Relaxed structures from a DFT study of Cd on Al's site in Al7BN8 (Cm)

They can include metastable forms and reference structures, such as a clean host or a free molecule. Learned potentials proposed many of the starting structures, and made any amorphous part.

A periodic cell (Al41B6CdN48, charge +1, atomic moments summing to 1.5 μB), relaxed in r2SCAN with forces of up to 0.21 eV/Å left:
96
Lattice="9.7657 0 0.0055 4.8829 -9.1373 0.0027 -0.0177 0 -10.5579" pbc="T T T"
N 8.016 -3.058 -10.551
Al 4.999 -6.107 -10.547
N 12.901 -6.087 -10.547
Al 9.88 -3.036 -10.543
N 2.873 -0.006 -10.52
Cd 5.044 -0.005 -10.495
N 5.452 -7.646 -9.629
Al 7.328 -7.597 -9.609
Al 12.267 -7.547 -9.624
Al 2.475 -4.613 -9.643
N 5.491 -4.597 -9.633
Al 7.361 -4.533 -9.641
N 10.37 -4.545 -9.631
Al 7.388 -1.6 -9.626
Al 2.441 -1.547 -9.611
N 10.33 -1.497 -9.625
N 10.416 -7.361 -9.531
N 5.529 -1.788 -9.527
Al 4.95 -4.592 -7.858
Al 9.833 -4.549 -7.856
N 7.91 -7.736 -7.794
Al 4.945 -7.606 -7.839
Al 9.821 -7.597 -7.811
N 12.802 -7.488 -7.783
N 3.033 -4.701 -7.802
N 7.917 -4.443 -7.8
N 7.916 -1.655 -7.785
Al 4.935 -1.542 -7.81
Al 9.826 -1.536 -7.836
N 3.025 -1.407 -7.794
N 5.541 -6.096 -6.988
Al 7.378 -6.082 -6.974
N 10.591 -6.068 -6.988
B 12.218 -6.083 -6.987
Al 2.494 -3.061 -6.976
N 5.708 -3.07 -6.99
B 7.334 -3.058 -6.989
N 10.423 -3.045 -6.985
N 0.819 -0.001 -7.017
B 2.443 -0.004 -6.999
N 5.53 -0.001 -7.004
Al 7.375 -0.002 -6.985
N 12.75 -6.088 -5.393
N 7.866 -3.054 -5.396
N 2.981 -0.003 -5.408
Al 4.882 -6.092 -5.277
N 8.023 -6.091 -5.25
N 3.14 -3.051 -5.253
Al 5.011 -3.068 -5.252
Al 9.764 -3.049 -5.274
Al 0.129 -0.001 -5.263
Al 4.876 0 -5.282
N 8.018 -0.002 -5.261
Al 9.894 -6.072 -5.25
N 5.505 -7.591 -4.367
Al 7.38 -7.586 -4.38
N 10.387 -7.634 -4.372
Al 12.272 -7.642 -4.382
Al 7.382 -4.604 -4.362
Al 2.5 -4.538 -4.363
Al 2.497 -1.556 -4.383
N 5.505 -1.503 -4.374
Al 7.39 -1.5 -4.383
N 10.388 -1.548 -4.365
N 5.503 -4.602 -4.349
N 10.386 -4.537 -4.346
Al 4.976 -7.617 -2.597
Al 9.822 -7.546 -2.616
Al 4.963 -4.57 -2.581
Al 9.845 -4.571 -2.578
Al 4.937 -1.597 -2.618
Al 9.859 -1.525 -2.595
N 12.836 -7.733 -2.537
N 7.927 -7.5 -2.523
N 7.929 -4.702 -2.517
N 3.047 -4.443 -2.518
N 3.043 -1.645 -2.526
N 7.954 -1.413 -2.543
N 10.713 -9.135 -2.001
B 12.287 -9.136 -1.806
Al 2.471 -0.004 -1.753
N 5.718 -6.097 -1.738
B 7.338 -6.083 -1.714
N 10.431 -6.085 -1.709
Al 12.273 -6.091 -1.705
B 2.456 -3.062 -1.714
N 5.547 -3.053 -1.711
Al 7.391 -3.053 -1.708
N 10.6 -3.043 -1.735
N 0.638 -0.002 -1.729
N 7.864 -6.09 -0.119
N 2.979 -3.058 -0.121
N 7.818 -0.004 -0.127
Al 9.755 -6.021 0.004
Al 4.869 -3.125 0
Al 9.758 -0.003 0

A periodic cell (Al41B6CdN48, charge +3), relaxed in r2SCAN with forces of up to 0.36 eV/Å left:
96
Lattice="9.7657 0 0.0055 4.8829 -9.1373 0.0027 -0.0177 0 -10.5579" pbc="T T T"
Al 4.925 -9.036 -10.494
N 12.949 -6.102 -10.526
Al 5.061 -6.047 -10.531
N 3.168 -0.242 -10.366
N 12.884 -9.059 -10.138
N 4.346 -1.096 -9.886
Al 7.339 -4.509 -9.655
N 5.443 -4.395 -9.687
Al 7.462 -7.671 -9.559
N 5.59 -7.59 -9.59
Al 12.225 -4.659 -9.623
N 10.352 -4.628 -9.62
N 10.188 -1.546 -9.565
N 10.473 -7.42 -9.497
Al 2.29 -1.654 -9.541
Al 8.146 -1.61 -9.489
Al 12.363 -7.438 -9.413
Al 4.943 -4.536 -7.888
Al 4.751 -1.42 -7.854
Al 4.991 -7.557 -7.808
Al 9.834 -7.586 -7.786
N 3.031 -4.701 -7.806
Al 9.811 -4.567 -7.84
N 7.896 -4.428 -7.819
N 7.933 -7.745 -7.736
N 7.962 -1.694 -7.68
Al 9.902 -1.53 -7.668
N 2.869 -1.441 -7.731
N 12.85 -7.423 -7.647
N 5.661 -2.962 -7.124
N 5.705 -9.09 -6.966
Al 7.381 -6.063 -6.96
N 10.597 -6.068 -6.978
N 5.552 -6.023 -6.991
B 7.343 -3.043 -7.005
N 5.539 -0.003 -7.048
Al 7.383 0.001 -6.994
B 7.306 -9.091 -6.921
B 12.251 -6.08 -6.93
Al 2.473 -3.129 -6.921
N 10.415 -3.094 -6.94
N 12.761 -6.049 -5.376
N 7.845 -3.094 -5.417
N 2.985 -0.005 -5.394
Al 4.892 -6.072 -5.269
Al 9.871 -6.063 -5.253
Al 4.998 -3.065 -5.326
Al 4.883 -0.004 -5.311
N 8.002 -0.003 -5.267
Al 4.987 -9.115 -5.22
N 8.008 -6.096 -5.232
N 3.131 -3.062 -5.231
Al 9.746 -3.069 -5.231
Al 12.26 -7.608 -4.457
N 5.492 -1.531 -4.463
Al 7.36 -1.538 -4.482
Al 7.382 -7.595 -4.356
N 10.381 -7.627 -4.414
N 5.492 -4.573 -4.359
Al 7.361 -4.615 -4.351
Al 2.48 -1.56 -4.388
N 10.373 -1.538 -4.363
N 5.51 -7.58 -4.346
N 10.375 -4.553 -4.329
Al 2.488 -4.538 -4.337
Al 4.916 -1.594 -2.722
N 12.848 -7.787 -2.606
Al 5.019 -7.636 -2.571
Al 9.811 -7.57 -2.65
Al 4.959 -4.559 -2.585
Al 9.814 -4.616 -2.581
Al 9.873 -1.506 -2.587
N 7.953 -1.39 -2.623
N 7.927 -7.535 -2.473
N 7.903 -4.707 -2.498
N 3.036 -4.468 -2.497
N 3.03 -1.688 -2.53
B 7.309 -0.023 -2.388
N 5.83 -0.033 -2.195
B 2.399 -3.114 -1.761
N 10.56 -3.069 -1.783
N 5.718 -6.087 -1.735
B 7.335 -6.104 -1.701
N 10.441 -6.131 -1.712
Al 12.286 -6.141 -1.689
N 5.522 -2.998 -1.719
Al 7.367 -3.029 -1.716
Al 2.562 -0.08 -1.671
N 0.7 -0.016 -1.644
N 7.863 -6.122 -0.1
N 2.786 -3.115 -0.134
Al 4.649 -3.003 -0.114
Cd 5.982 -0.06 -0.11
Al 9.749 -6.105 -0.013
Al 9.948 -3.139 -0.041
N 8.045 -3.045 -0.009

A periodic cell (Al41B6CdN48, atomic moments summing to 0.7 μB), relaxed in r2SCAN with forces of up to 0.33 eV/Å left:
96
Lattice="9.7657 0 0.0055 4.8829 -9.1373 0.0027 -0.0177 0 -10.5579" pbc="T T T"
Al 4.994 -6.104 -10.55
Al 9.875 -3.037 -10.546
N 2.836 -0.006 -10.49
N 5.437 -7.63 -9.622
Al 7.31 -7.614 -9.61
Al 12.271 -7.559 -9.643
Al 2.476 -4.606 -9.65
N 5.49 -4.589 -9.637
Al 7.363 -4.539 -9.648
N 10.371 -4.548 -9.635
Al 7.397 -1.58 -9.649
Al 2.419 -1.533 -9.613
N 10.313 -1.509 -9.618
N 10.427 -7.367 -9.528
N 5.542 -1.779 -9.532
Al 4.949 -4.593 -7.864
Al 9.834 -4.548 -7.86
N 7.909 -7.737 -7.789
Al 4.936 -7.603 -7.843
Al 9.824 -7.597 -7.822
N 12.795 -7.486 -7.781
N 3.032 -4.695 -7.806
N 7.917 -4.448 -7.803
N 7.909 -1.657 -7.786
Al 4.935 -1.536 -7.82
Al 9.817 -1.537 -7.839
N 3.024 -1.405 -7.792
N 5.539 -6.094 -6.989
Al 7.377 -6.087 -6.974
N 10.591 -6.064 -6.991
B 12.215 -6.086 -6.989
Al 2.492 -3.056 -6.976
N 5.707 -3.073 -7
B 7.333 -3.057 -6.994
N 10.421 -3.044 -6.985
N 0.817 0 -7.018
B 2.445 -0.002 -6.999
N 5.532 0.001 -7.009
Al 7.374 -0.002 -6.985
N 12.754 -6.087 -5.394
N 7.87 -3.057 -5.399
N 2.986 -0.002 -5.404
Al 4.885 -6.095 -5.276
N 8.023 -6.09 -5.252
Al 9.896 -6.073 -5.253
N 3.14 -3.051 -5.256
Al 5.013 -3.067 -5.257
Al 9.767 -3.045 -5.272
Al 0.134 -0.001 -5.261
Al 4.884 -0.002 -5.286
N 8.021 -0.002 -5.261
N 5.515 -7.592 -4.366
Al 7.392 -7.587 -4.37
N 10.386 -7.628 -4.388
Al 12.268 -7.644 -4.376
N 5.504 -4.604 -4.352
Al 7.384 -4.605 -4.362
Al 2.501 -4.537 -4.366
Al 2.508 -1.555 -4.373
N 5.503 -1.513 -4.392
Al 7.385 -1.5 -4.38
N 10.397 -1.548 -4.364
N 10.387 -4.535 -4.348
Al 4.97 -7.618 -2.595
Al 9.858 -7.59 -2.608
Al 4.964 -4.566 -2.581
Al 9.846 -4.577 -2.577
Al 4.975 -1.55 -2.613
Al 9.855 -1.523 -2.593
N 12.839 -7.72 -2.545
N 7.939 -7.503 -2.516
N 7.931 -4.706 -2.52
N 3.048 -4.44 -2.523
N 3.057 -1.638 -2.522
N 7.959 -1.428 -2.55
N 5.83 -0.003 -1.968
B 7.378 -0.003 -1.791
N 5.723 -6.097 -1.742
B 7.346 -6.095 -1.714
N 10.433 -6.09 -1.717
Al 12.276 -6.092 -1.709
B 2.462 -3.053 -1.716
N 5.55 -3.052 -1.722
Al 7.393 -3.052 -1.713
N 10.605 -3.043 -1.738
N 0.637 -0.002 -1.735
Al 2.472 -0.004 -1.72
N 7.868 -6.097 -0.117
N 2.982 -3.048 -0.124
N 7.853 -0.001 -0.133
Cd 9.874 -9.135 0.002
N 12.915 -6.078 0.008
Al 9.764 -6.034 0.002
Al 4.875 -3.111 -0.01
N 8.03 -3.065 0.004
Al 0.004 -0.001 0

A periodic cell (Al41B6CdN48, charge +2, atomic moments summing to 2.2 μB), relaxed in r2SCAN:
96
Lattice="9.7657 0 0.0055 4.8829 -9.1373 0.0027 -0.0177 0 -10.5579" pbc="T T T"
Al 4.924 -9.134 -10.479
N 7.879 -9.136 -10.497
Al 5.012 -6.103 -10.546
N 12.902 -6.094 -10.548
N 8.016 -3.04 -10.548
Al 9.892 -3.028 -10.544
N 12.802 -9.135 -10.133
Al 2.484 -4.593 -9.656
Al 7.366 -4.541 -9.652
N 5.499 -7.613 -9.6
Al 7.368 -7.611 -9.601
N 5.49 -4.562 -9.645
N 10.373 -4.572 -9.645
Al 2.481 -1.521 -9.604
N 10.375 -1.52 -9.598
Al 12.298 -7.457 -9.486
N 10.416 -7.338 -9.481
N 5.528 -1.791 -9.486
Al 7.41 -1.674 -9.491
Al 4.95 -4.587 -7.865
Al 9.834 -4.547 -7.862
N 7.907 -7.734 -7.77
Al 4.977 -7.593 -7.817
Al 9.792 -7.608 -7.767
N 3.037 -4.689 -7.814
N 7.921 -4.446 -7.81
Al 4.911 -1.528 -7.772
Al 9.856 -1.539 -7.816
N 3.024 -1.4 -7.774
N 12.828 -7.44 -7.699
N 7.942 -1.692 -7.705
N 5.704 -9.135 -7.001
N 10.43 -9.136 -7.004
Al 12.271 -9.136 -6.986
N 5.546 -6.074 -6.98
Al 7.376 -6.073 -6.969
N 10.597 -6.062 -7.002
B 12.232 -6.059 -6.97
Al 2.491 -3.061 -6.973
N 5.713 -3.072 -7.003
B 7.345 -3.079 -6.97
N 10.427 -3.057 -6.979
B 2.443 0 -6.981
N 12.755 -6.052 -5.395
N 7.871 -3.084 -5.4
N 2.982 0.001 -5.403
Al 5.006 -9.135 -5.254
Al 9.758 -9.136 -5.283
N 12.894 -9.136 -5.266
Al 4.887 -6.085 -5.271
Al 9.878 -6.054 -5.26
Al 4.995 -3.079 -5.262
N 3.131 -3.048 -5.252
Al 9.77 -3.049 -5.269
N 8.015 -6.086 -5.249
Al 12.253 -7.609 -4.457
Al 7.37 -1.526 -4.46
N 5.499 -7.59 -4.363
Al 7.372 -7.584 -4.383
N 10.379 -7.611 -4.418
Al 7.374 -4.611 -4.35
Al 2.491 -4.524 -4.354
Al 2.487 -1.55 -4.386
N 5.496 -1.522 -4.42
N 10.38 -1.542 -4.361
N 5.498 -4.598 -4.344
N 10.382 -4.535 -4.343
Al 9.808 -7.554 -2.661
Al 4.925 -1.578 -2.663
N 12.82 -7.767 -2.598
Al 4.983 -7.63 -2.593
Al 4.955 -4.562 -2.58
Al 9.838 -4.571 -2.579
Al 9.866 -1.504 -2.59
N 7.937 -1.367 -2.601
N 7.912 -7.493 -2.526
N 7.921 -4.683 -2.509
N 3.038 -4.452 -2.51
N 3.029 -1.64 -2.531
B 12.164 -9.136 -2.313
N 10.704 -9.133 -2.09
N 5.511 -9.135 -1.674
Al 7.371 -9.136 -1.712
N 5.703 -6.093 -1.741
B 7.33 -6.084 -1.72
N 10.422 -6.105 -1.724
Al 12.261 -6.112 -1.709
B 2.447 -3.053 -1.722
N 5.54 -3.027 -1.725
Al 7.378 -3.024 -1.712
N 10.586 -3.038 -1.739
Cd 10.078 -9.136 -0.068
N 7.856 -6.089 -0.128
N 2.972 -3.046 -0.132
Al 9.731 -6.022 -0.032
Al 4.848 -3.11 -0.032

A periodic cell (Al41B6CdN48, charge -3), relaxed in r2SCAN with forces of up to 0.36 eV/Å left:
96
Lattice="9.7657 0 0.0055 4.8829 -9.1373 0.0027 -0.0177 0 -10.5579" pbc="T T T"
Al 4.861 -3.09 -10.551
N 7.654 -9.129 -10.505
N 7.988 -3.071 -10.538
Al 9.846 -3.021 -10.539
Al 12.26 -7.573 -9.702
Al 2.479 -4.597 -9.718
N 10.367 -4.542 -9.656
N 5.425 -7.617 -9.611
Al 7.301 -7.616 -9.622
N 5.489 -4.601 -9.636
Al 7.358 -4.552 -9.646
Al 7.364 -1.586 -9.615
Al 2.41 -1.498 -9.601
N 10.296 -1.506 -9.597
N 10.439 -7.381 -9.533
N 5.545 -1.781 -9.501
N 3.029 -4.673 -7.882
Al 4.944 -4.595 -7.862
Al 9.832 -4.556 -7.879
N 7.9 -7.739 -7.788
Al 4.923 -7.59 -7.837
Al 9.828 -7.598 -7.85
N 12.793 -7.504 -7.845
N 7.913 -4.455 -7.801
Al 4.946 -1.542 -7.82
Al 9.808 -1.538 -7.825
N 3.018 -1.4 -7.768
N 7.909 -1.658 -7.748
B 12.212 -6.102 -7.065
N 10.412 -9.132 -6.999
Al 12.255 -9.111 -6.967
N 5.526 -6.091 -6.956
Al 7.366 -6.091 -6.958
N 10.558 -6.064 -7.025
Al 2.496 -3.083 -6.968
N 5.701 -3.078 -6.978
N 10.42 -3.054 -6.987
B 7.331 -3.041 -6.969
N 0.81 -0.001 -7.009
B 2.45 -0.009 -6.984
N 12.718 -6.089 -5.605
N 7.884 -3.047 -5.393
N 2.995 -0.011 -5.396
Al 9.784 -9.126 -5.268
Al 9.921 -6.074 -5.26
Al 9.786 -3.061 -5.26
Al 5.001 -9.135 -5.248
N 12.891 -9.097 -5.231
Al 4.814 -6.09 -5.206
N 8.032 -6.088 -5.246
N 3.126 -3.101 -5.233
Al 4.999 -3.073 -5.248
N 5.531 -7.61 -4.374
Al 7.396 -7.587 -4.356
N 10.4 -7.616 -4.386
N 5.531 -4.58 -4.355
Al 2.504 -1.579 -4.36
N 5.489 -1.519 -4.394
Al 7.372 -1.48 -4.366
N 10.388 -1.55 -4.364
Al 12.324 -7.505 -4.292
Al 2.566 -4.681 -4.275
Al 7.391 -4.601 -4.347
N 10.403 -4.545 -4.342
Al 4.86 -7.551 -2.624
Al 9.891 -7.618 -2.597
Al 4.851 -4.639 -2.608
Al 9.882 -4.567 -2.565
Al 4.944 -1.57 -2.601
Al 9.816 -1.498 -2.588
N 7.953 -7.488 -2.515
N 7.952 -4.717 -2.509
N 3.029 -1.566 -2.522
N 7.932 -1.504 -2.55
N 12.771 -7.939 -2.444
N 2.976 -4.216 -2.414
N 5.777 -0.058 -1.961
Al 12.353 -6.092 -1.904
N 5.477 -9.097 -1.763
B 7.333 -0.072 -1.764
Al 7.312 -9.094 -1.714
N 5.758 -6.103 -1.721
B 7.362 -6.097 -1.716
N 10.465 -6.093 -1.734
N 5.517 -3.099 -1.729
Al 7.361 -3.093 -1.708
B 2.446 -2.966 -1.687
N 10.563 -2.989 -1.714
N 7.895 -6.096 -0.106
N 12.909 -6.079 -0.072
N 2.977 -2.991 -0.082
N 7.857 -0.052 -0.092
Al 4.887 -9.132 -0.008
Al 4.998 -6.105 -0.004
Al 9.801 -6.06 -0.014
Cd 4.937 -0.02 0.004

A periodic cell (Al41B6CdN48, charge -2, atomic moments summing to 0.4 μB), relaxed in r2SCAN with forces of up to 0.21 eV/Å left:
96
Lattice="9.7657 0 0.0055 4.8829 -9.1373 0.0027 -0.0177 0 -10.5579" pbc="T T T"
Al 4.988 -6.105 -10.548
Al 9.77 -6.068 -10.543
N 12.895 -6.102 -10.541
Al 4.887 -3.075 -10.545
N 8.012 -3.04 -10.543
Al 9.871 -3.036 -10.544
N 2.82 -0.003 -10.519
Al 9.737 -0.002 -10.548
Al 2.485 -4.613 -9.652
Al 7.368 -4.53 -9.65
N 5.444 -7.619 -9.628
Al 7.318 -7.632 -9.624
Al 12.297 -7.637 -9.603
N 5.493 -4.591 -9.644
N 10.375 -4.551 -9.642
Al 2.436 -1.512 -9.627
Al 7.412 -1.505 -9.606
N 10.327 -1.522 -9.624
N 10.463 -7.38 -9.518
N 5.578 -1.762 -9.521
Al 4.891 -7.633 -7.862
Al 4.948 -4.598 -7.867
Al 9.832 -4.543 -7.865
Al 9.772 -1.509 -7.858
N 7.924 -7.749 -7.791
Al 9.859 -7.595 -7.834
N 3.033 -4.65 -7.81
N 7.918 -4.494 -7.808
Al 4.978 -1.546 -7.836
N 3.044 -1.395 -7.793
N 12.777 -7.353 -7.713
N 7.892 -1.79 -7.716
Al 7.426 -0.003 -7.1
N 5.534 -6.114 -6.999
Al 7.373 -6.114 -6.983
B 12.215 -6.05 -6.977
N 10.577 -6.037 -6.98
N 5.695 -3.104 -6.981
B 7.332 -3.093 -6.978
Al 2.49 -3.028 -6.986
N 10.417 -3.027 -6.996
N 0.842 -0.002 -7.014
B 2.466 -0.003 -7.012
N 5.563 -0.001 -7.016
N 12.755 -6.056 -5.373
N 7.872 -3.087 -5.377
N 3.006 -0.003 -5.399
Al 4.882 -6.097 -5.284
N 8.011 -6.093 -5.25
Al 9.884 -6.063 -5.259
Al 5.002 -3.079 -5.26
N 3.129 -3.049 -5.253
Al 9.765 -3.045 -5.281
Al 0.131 -0.002 -5.275
Al 4.908 -0.002 -5.305
N 8.021 -0.002 -5.306
N 5.517 -7.594 -4.376
Al 7.394 -7.594 -4.372
N 10.382 -7.615 -4.409
Al 12.264 -7.639 -4.414
Al 7.377 -4.613 -4.35
Al 2.494 -4.53 -4.352
Al 2.51 -1.549 -4.375
N 5.5 -1.526 -4.412
Al 7.382 -1.504 -4.417
N 10.4 -1.546 -4.374
N 5.497 -4.611 -4.341
N 10.38 -4.531 -4.339
N 12.837 -7.696 -2.596
Al 4.96 -7.621 -2.605
Al 9.863 -7.603 -2.621
Al 4.961 -4.564 -2.568
Al 9.843 -4.578 -2.566
Al 4.981 -1.539 -2.624
Al 9.845 -1.521 -2.603
N 7.957 -1.449 -2.598
N 7.938 -7.503 -2.528
N 7.928 -4.707 -2.511
N 3.046 -4.437 -2.514
N 3.055 -1.64 -2.531
N 5.818 -0.001 -2.023
N 0.623 -0.002 -1.755
B 7.364 -0.004 -1.82
N 5.722 -6.1 -1.742
B 7.356 -6.096 -1.708
N 10.435 -6.095 -1.722
Al 12.279 -6.109 -1.704
B 2.472 -3.049 -1.71
N 5.551 -3.046 -1.724
Al 7.395 -3.035 -1.706
N 10.604 -3.04 -1.739
Al 2.458 -0.003 -1.712
N 7.859 -0.004 -0.274
N 7.88 -6.095 -0.124
N 2.997 -3.049 -0.127
Cd 4.992 -0.002 -0.028

A periodic cell (Al104B15CdN120, charge -1), relaxed in r2SCAN with forces of up to 0.10 eV/Å left:
240
Lattice="9.7746 -9.1373 5.2844 -9.7746 -9.1373 -5.2844 4.8652 -9.1373 -10.5552" pbc="T T T"
Al 0.056 -22.85 -13.137
Al 0.067 -19.789 -13.137
N -1.842 -19.684 -13.078
Al 0.068 -16.78 -13.102
Al -4.873 -16.735 -13.109
Al 0.06 -13.703 -13.137
N -1.786 -16.914 -12.798
N 0.816 -21.325 -12.288
N 0.672 -18.297 -12.253
N -4.238 -15.227 -12.264
N 0.818 -15.228 -12.283
B -2.414 -18.233 -12.203
Al -2.393 -15.236 -12.218
N 2.972 -21.31 -10.675
N 2.974 -15.23 -10.673
N -1.915 -12.18 -10.676
N 3.075 -24.321 -10.557
N -1.917 -18.304 -10.597
Al -0.016 -12.185 -10.557
Al 0.115 -21.315 -10.534
Al -0.019 -18.28 -10.546
N 3.134 -18.27 -10.527
Al -4.895 -15.222 -10.548
N -1.762 -15.203 -10.485
Al 0.11 -15.227 -10.528
Al 4.871 -15.229 -10.55
N 3.13 -12.188 -10.535
N 5.158 -25.913 -9.625
Al 2.469 -22.86 -9.643
N 5.485 -22.816 -9.635
N 0.611 -19.774 -9.627
Al 2.489 -19.761 -9.642
N 5.488 -19.818 -9.63
N 0.605 -16.776 -9.633
Al 2.485 -16.782 -9.644
N -4.277 -16.721 -9.628
Al -2.393 -16.715 -9.625
N 5.491 -16.725 -9.629
N -4.281 -13.722 -9.628
Al -2.402 -13.721 -9.622
N 0.61 -13.678 -9.634
Al 2.49 -13.674 -9.645
N 5.488 -13.735 -9.631
N 0.602 -10.691 -9.637
Al 2.481 -10.697 -9.649
N 5.494 -10.634 -9.637
Al 4.953 -22.861 -7.857
Al 0.07 -19.809 -7.852
Al 4.953 -19.787 -7.851
Al 9.831 -19.814 -7.854
Al 4.955 -16.762 -7.851
Al 0.069 -16.737 -7.854
Al 9.83 -16.741 -7.856
Al -4.819 -13.686 -7.851
Al 0.07 -13.712 -7.856
Al 4.956 -13.69 -7.853
Al -4.823 -10.662 -7.857
Al 4.969 -10.653 -7.855
Al 0.071 -10.647 -7.86
N 3.031 -22.969 -7.801
N 7.917 -22.73 -7.798
N 7.915 -19.923 -7.794
N 3.036 -19.672 -7.798
N 3.037 -16.875 -7.802
N -1.847 -16.621 -7.783
N 7.916 -16.63 -7.797
N -1.847 -13.818 -7.784
N 7.915 -13.833 -7.794
N 3.038 -13.577 -7.802
N -6.738 -10.81 -7.844
N 3.04 -10.773 -7.805
N -1.84 -10.536 -7.804
N 2.991 -7.471 -7.752
N 0.659 -21.318 -6.99
Al 2.499 -21.324 -6.986
N 5.702 -21.322 -7.01
B 7.332 -21.327 -6.994
N 10.421 -21.324 -6.988
N 0.82 -18.272 -7.013
B 2.453 -18.273 -6.996
N 5.545 -18.275 -6.989
Al 7.387 -18.275 -6.972
N 10.574 -18.277 -7.023
N -4.063 -15.222 -7.012
B -2.431 -15.223 -6.989
N 0.659 -15.225 -6.994
Al 2.5 -15.227 -6.986
N 5.707 -15.227 -7.011
B 7.34 -15.227 -6.993
N 10.412 -15.228 -7
B -7.313 -12.188 -7.007
N -4.229 -12.173 -6.992
Al -2.388 -12.171 -6.976
N 0.825 -12.178 -7.019
B 2.457 -12.17 -7.003
N 5.542 -12.176 -6.993
Al 7.385 -12.175 -6.979
N -4.031 -9.133 -7.03
B -2.421 -9.133 -7.009
N 0.654 -9.141 -6.988
Al 2.492 -9.135 -6.97
N 5.703 -9.123 -6.991
N 2.98 -18.273 -5.405
N 12.709 -18.303 -5.422
N -1.904 -15.224 -5.394
N 7.875 -15.232 -5.396
N -6.79 -12.22 -5.407
N 2.982 -12.171 -5.415
N -6.535 -9.316 -5.375
N -1.899 -9.132 -5.396
N 2.977 -6.085 -5.385
N 3.136 -21.324 -5.264
Al 5.011 -21.316 -5.252
Al 0.13 -18.271 -5.255
Al 4.881 -18.272 -5.273
Al 9.918 -18.268 -5.25
Al 14.606 -18.293 -5.284
Al -0.005 -15.225 -5.276
N 3.139 -15.226 -5.266
Al 5.016 -15.229 -5.254
Al 9.783 -15.234 -5.27
Al -4.892 -12.171 -5.274
N -1.737 -12.178 -5.258
Al 0.135 -12.178 -5.261
Al 4.883 -12.182 -5.278
Al -4.725 -9.157 -5.268
Al -0.004 -9.133 -5.275
Al 0.125 -6.089 -5.251
N 8.032 -18.272 -5.25
N 8.015 -12.185 -5.247
N 3.137 -9.134 -5.245
Al 5.016 -9.137 -5.242
N 0.613 -19.822 -4.364
Al 2.494 -19.834 -4.378
N 5.502 -19.769 -4.355
Al 7.384 -19.759 -4.361
Al -2.384 -16.782 -4.363
N 5.51 -16.777 -4.361
Al 7.392 -16.782 -4.36
N 0.616 -16.722 -4.361
Al 2.501 -16.715 -4.365
N 10.418 -16.725 -4.355
Al 12.338 -16.714 -4.361
N -4.268 -13.676 -4.36
Al -2.388 -13.664 -4.369
N 0.615 -13.726 -4.367
Al 2.496 -13.724 -4.395
N 5.51 -13.68 -4.363
Al 7.389 -13.68 -4.363
Al -2.368 -10.692 -4.358
Al -7.257 -10.641 -4.379
N 0.619 -10.632 -4.356
Al 2.501 -10.624 -4.362
N -4.282 -7.586 -4.352
Al -2.399 -7.58 -4.362
N 0.617 -7.637 -4.353
Al 2.498 -7.642 -4.359
N 0.614 -4.541 -4.353
Al 2.497 -4.533 -4.362
N 10.367 -13.723 -4.347
N -4.229 -10.698 -4.346
N 5.489 -10.692 -4.342
Al 7.372 -10.711 -4.332
Cd -7.287 -7.602 -4.323
Al 0.086 -16.754 -2.574
Al 9.871 -16.76 -2.582
Al 4.965 -16.742 -2.579
N 3.047 -13.781 -2.586
Al 0.079 -13.689 -2.584
Al 4.962 -13.716 -2.586
Al 9.839 -13.69 -2.569
Al 0.089 -10.67 -2.575
Al 4.957 -10.649 -2.567
Al 0.077 -7.6 -2.576
Al 4.962 -7.621 -2.568
Al 0.078 -4.579 -2.575
N -1.84 -16.875 -2.523
N 7.952 -16.875 -2.522
N 3.054 -16.628 -2.541
N -1.839 -13.571 -2.531
N 7.928 -13.577 -2.513
N -1.82 -10.785 -2.517
N 7.927 -10.793 -2.498
N 3.042 -10.521 -2.516
N 3.045 -7.735 -2.515
N -1.838 -7.491 -2.518
N -1.836 -4.696 -2.519
N 3.042 -4.452 -2.522
N 0.667 -18.273 -1.719
Al 2.514 -18.287 -1.724
Al -2.39 -15.219 -1.72
N 0.82 -15.213 -1.739
B 2.479 -15.158 -1.73
N 5.571 -15.229 -1.732
Al 7.404 -15.233 -1.704
N 10.584 -15.218 -1.72
B 12.212 -15.236 -1.701
B -2.421 -12.182 -1.719
N 0.671 -12.181 -1.712
Al 2.513 -12.174 -1.705
N 5.711 -12.184 -1.728
B 7.342 -12.185 -1.706
Al -2.364 -9.145 -1.699
N 0.831 -9.132 -1.731
B 2.463 -9.131 -1.716
N 5.549 -9.135 -1.708
Al 7.39 -9.137 -1.693
B -2.424 -6.089 -1.715
N 0.667 -6.091 -1.711
Al 2.507 -6.091 -1.697
Al -2.376 -3.047 -1.706
N 0.826 -3.046 -1.737
N 3.046 -15.023 -0.284
N 7.872 -12.186 -0.111
N 2.989 -9.126 -0.115
Al 0.084 -15.213 0.012
Al 4.888 -15.216 -0.02
N 8.024 -15.23 0.032
Al 0.006 -12.181 0.003
Al 5.017 -12.184 0.029
Al 9.769 -12.183 0.009
N 3.144 -12.141 0.025
Al 0.141 -9.134 0.027
Al 4.889 -9.136 0.009
N 8.027 -9.136 0.031
N 3.146 -6.098 0.028
Al 5.022 -6.087 0.03
Al 0.146 -3.045 0.025
Al 2.506 -13.654 0.888
N 5.513 -13.729 0.928
Al 7.387 -13.739 0.922
Al 2.502 -10.675 0.918
N 5.51 -10.633 0.925
Al 7.389 -10.63 0.917
Al 2.505 -7.581 0.917
N 5.509 -7.638 0.922
Al 2.505 -4.608 0.915
Al 9.857 -10.647 2.702
N 7.935 -10.542 2.754
B 7.34 -9.147 3.564
